formula & symmetry & case & theory & result \\
\hline
orthorhombic Hg$_3$BeS$_4$ & Amm2 & - & SOGGA11 & hole mass (harmonic mean over directions) 0.344 m_e; shear modulus (Hill average) 15.99 GPa; Young's modulus (Hill average) 42.63 GPa; Poisson's ratio (Hill average) 0.333; longitudinal speed of sound in a polycrystal 3.208 km/s \\
CaIn2Te4 & I422 & -3% biaxial strain in the (001) plane & DFT-r2SCAN & hole mass (harmonic mean over directions) 0.446 m_e; energy relative to the unstrained cell 11.49 meV/atom; mean in-plane stress, positive in tension -1.858 GPa \\